Calculated properties

orthorhombic GaMg2N4Sb (110) (space group No. 31) was studied in r2SCAN, where its E_surf equals 1.44 J/m².